Calculated properties

* AlGa$_{7}$As$_{8}$ [F$\bar{4}$3m, cubic], substitutional hydrogen on the arsenic site, ordered alloy, 16e site, 4 Ga neighbours at a mean 2.46 Å: G0W0 from r2SCAN + r2SCAN relaxation energies (remark: spin-orbit coupling matters here, and is left out; not converged with the cell's size; not checked against measurements) transition level (2-/0) above E$_{v}$ 1.27 eV
* rock-salt MgO, oxygen self-interstitial, C2h center carrying a charge of +1: RPBE at r2SCAN's lattice O-O bond distance at the defect site 1.379 angstrom
* product complex of the gas-phase protolysis MnCp2 + CH3C(O)OH → Mn(CH3C(O)O)Cp + CpH, sextet: PBE0-D3(BJ)//ωB97X-D3(BJ) (remark: not checked against measurements; a ground state's spin is unsure) enthalpy change from the free reactants at 298 K -68.8 kJ mol⁻¹
* TaN [P-62m], interstitial Be: RPBE on r2SCAN geometries (remark: not checked against measurements; may not be converged with the cell's size) dissolution energy of Be, referenced to bulk Be 4.64 eV
* Rh(111) (clean surface), N atom (in CH3N; bonded to C, and to 3 Rh of the surface) of the adsorbed product of the step NMe2* → NMe* + CH3* (earlier: NMe2 is adsorbed alone), coverage = 1.01/nm2: r2SCAN on r2SCAN+rVV10 geometries (remark: the product may have lower forms) atoms-in-molecules (AIM) charge on N in the ground state -0.90 e, q$_{Bader}$(N) with the core hole (hole charge included) -1.01 e, Bader electron gain ΔN of the adsorbate in response to core ionization (overestimates the transferred charge) 1.00
* amorphous mixed oxide of indium, gallium and zinc in the atomic proportions 2:3:1, O atom (bonded to 1 In, 1 Ga and 1 Zn; 3.42 Å from the defect) at interstitial H (charge -1; as H on metal; nearest metals Ga at 1.7 Å, Zn at 1.7 Å, Ga at 2.5 Å, In at 3.5 Å and In at 3.6 Å): HSE06 on r2SCAN geometries (remark: such values missed their lab check; a learned potential made the glass; usually not the lowest form at this charge; includes a lasting rearrangement of the glass) ¹⁷O quadrupolar coupling constant C_Q 5.91 MHz
* reactant complex of the gas-phase protolysis Rh(Me-amd)(CO)2 + N2H4 → Rh(NH2NH)(CO)2 + HMe-amd, singlet; HMe-amd: N,N'-dimethylacetamidine, Me-amd: N,N'-dimethylacetamidinate: PBE0-D3(BJ)//ωB97X-D3(BJ) (remark: not checked against measurements) enthalpy change from the free reactants at 298 K -24.4 kJ mol⁻¹
* amorphous SiO$_{2}$ with an areal OH density of 4.1 groups/nm², reaction O-H* + BCl3 → O-BCl2* + HCl (first ligand exchange), surface supercell of 1.45 nm²: ωB97M-V//r2SCAN+rVV10 with a CCSD(T) cluster correction (remark: r2SCAN+rVV10 missed its lab check on barriers; one patch of a glass that a learned potential made) reverse activation barrier, largest minimum-to-saddle rise 0.50 eV
* monoclinic ZrO$_{2}$ [P2$_{1}$/c, monoclinic], complex formed by substitutional chlorine on the oxygen site and substitutional strontium on the zirconium site, charge -2, spin 1/2, on the O site with 3 Zr at a mean 2.09 Å, about C1 symmetry, nucleus: O with 4 Zr at 2.14 to 2.30 Å, 3.75 Å from the atom with the most spin: PBEsol on HSE06 geometries a$_{iso}$(¹⁷O) -0.05 MHz, A$_{dip}$(¹⁷O) (A∥ = A$_{iso}$ + 2A_dip) -2.42 MHz, ¹⁷O quadrupolar coupling constant C$_{Q}$ -0.40 MHz, site spin magnetisation (Voronoi-cell integration) 0.023 electrons
* neodymium-doped ZrO$_{2}$, monoclinic P21/c polymorph, 6.25% cation-site substitution, 1.56% of O sites vacant as compensation, film constrained in plane to the (001) net of the polar phase, biaxially strained by 0%, own lowest-energy orientation, alloy modeled by one Zr$_{30}$Nd$_{2}$O$_{63}$ SQS: r2SCAN (remark: not checked against measurements) relative energy with respect to the ferroelectric Pca2_1 film -22.4 meV per formula unit
* O interstitial near the amorphous SiO$_{2}$/amorphous InGaZnO$_{4}$ interface, within amorphous InGaZnO$_{4}$, 3.7 Å off interface 1, attached to 1 O in charge state q = +2, to 2 Ga and 1 In in charge state q = -2: r2SCAN (remark: one site in one model; the glass itself may hold the carrier; includes a wider rearrangement of the stack; the defect moves or rebonds away from this site; not converged with the cell's size; its depth differs with its charge; the same calculation in HSE06 missed its lab check) E$_{t}$ − E$_{v}$ (0/-2), a-InGaZnO$_{4}$ 1.03 eV
* zircon-type HfSiO$_{4}$, substitutional manganese on the hafnium site, total magnetic moment 4 μB for q = -1 and 5 μB for q = -2: DD-r2SCAN (remark: such values missed their lab check) full width at half maximum of the emission band at 0 K for electron capture at charge -1 0.64 eV, emission linewidth at 0 K for hole capture by the -2 charge state 0.53 eV